{"formula": "Al3BP4", "sg": "P-43m", "xc": "r2SCAN", "magnetization M [Bohr magnetons per atom]": 0.0}
{"formula": "Rh2Se3", "sg": "Pbcn", "xc": "G₀W₀@r²SCAN", "G0W0 electron lifetime at 2 eV [fs]": 9.3, "hot-electron inelastic mean free path at 2 eV calculated with G0W0 [nm]": 2.8, "hot-electron inelastic mean free path at 5 eV calculated with G0W0 [nm]": 1.4, "G0W0 quasiparticle lifetime of holes 2 eV below the Fermi level [fs]": 12.1, "hot-hole inelastic mean free path λh at 2 eV from one-shot GW [nm]": 1.6}
{"formula": "Sc6CN2(100) surface", "sg": "C2/m", "xc": "r2SCAN", "WF [eV]": 2.7}
{"formula": "Na4Ni5O10", "sg": "P-1", "xc": "r²SCAN+U", "mean free path at which the normalized cumulative κph reaches 0.5 at 300 K in r²SCAN+U BTE calculations [nm]": 24.6, "four-phonon contribution to the total scattering rate of heat-carrying phonons at 300 K (BTE, r2SCAN+U) [%]": 4.1}
{"formula": "ScInO3", "sg": "P63cm", "xc": "Boltzmann equation in r²SCAN", "fractional contribution of intermode tunnelling to κph at T = 300 K from the phonon Boltzmann equation in r2SCAN [%]": 24.97, "max/min LTC anisotropy at 300 K (DFT-r2SCAN + BTE)": 1.63, "lattice thermal conductivity along the least conductive direction at 300 K (BTE, r2SCAN) [W/(m K)]": 2.25, "average phonon linewidth-to-frequency ratio at 300 K from the Boltzmann transport equation with r2SCAN [%]": 5.09, "r2SCAN direction-averaged lattice thermal conductivity κL at 300 K [W/(m K)]": 2.7}
{"formula": "MgHg2Se3", "sg": "Cc", "case": "temperature: 300, grain: 20", "xc": "Boltzmann equation in r²SCAN", "average phonon linewidth-to-frequency ratio at 300 K from the Boltzmann transport equation with r2SCAN [%]": 9.10}
{"formula": "MgTi5O11", "sg": "Pnma", "xc": "r2SCAN", "magnetization M [Bohr magnetons per atom]": 0.0}
{"formula": "Hf4WN4", "sg": "I4/m", "xc": "r2SCAN", "ΔEf [eV per atom]": -1.5}
{"formula": "Be2SnSiAs4", "sg": "I-4", "xc": "r2SCAN", "density ρ [g/cm^3]": 4.68, "formation energy with respect to competing phases [meV atom⁻¹]": 15, "cohesive energy [eV per atom]": 3.62}
{"formula": "CaMo5O8", "sg": "P21/c", "xc": "r2SCAN", "B0 [GPa]": 182}
{"formula": "Zr8C5", "sg": "R-3m", "xc": "anisotropic Eliashberg theory in r²SCAN", "superconducting transition temperature from anisotropic Eliashberg theory in r2SCAN, including any correction for spin-orbit coupling [K]": 0.0}
{"formula": "Fe14CoGe", "sg": "Cmmm", "xc": "r2SCAN", "ΔEf [eV per atom]": -0.1}